DFT results

- Mg2Sc3VS8 (R-3m): HSE computed band gap E_g 2.1 eV
- CsBaVSe4 (P21/m): HSE computed band gap E_g 1.9 eV
- GeSiSe3 (C2/m): HSE computed band gap E_g 1.5 eV
- AgMg2AlS4 (I-42m): HSE computed band gap E_g 3.5 eV